Within PBE+SOC, tetragonal WNb (P4/nmm, #129) (periodic 2/2 multilayer) is found to have a density of states within about 0.4 eV of the Fermi energy of 0.658 states/eV per atom. Zr2SeTe3 (P3m1) was studied in r²SCAN, where its density of states within about 0.4 eV of the Fermi energy equals 0.252 states/eV per atom. monoclinic BiSn2Ni3Sb (Cm, #8) (periodic 1/1 multilayer) was studied in r²SCAN, where its density of states within about 0.4 eV of the Fermi energy equals 0.433 states/eV per atom. Within LDA, SnNi3 (Pmmn) is found to have a density of states within about 0.4 eV of the Fermi energy of 0.760 states/eV per atom.